Crystal & Symmetry & Case & Method & Remark & Result \\
\hline
(001) Fe₂Mn surface & I4/mmm & film 10.6 angstroms in thickness & GGA-PBEsol & doubtful & electronic density of states near the Fermi level (within about 0.2 eV) 1.173 states/eV per atom; near-EF spin polarization -9.41 %; max. atomic spin moment ms 2.088 μ_B \\
(110) CuInAl surface & Fmmm & film 6.6 angstroms in thickness & GGA-PBE & - & electronic density of states near the Fermi level (within about 0.2 eV) 0.366 states/eV per atom \\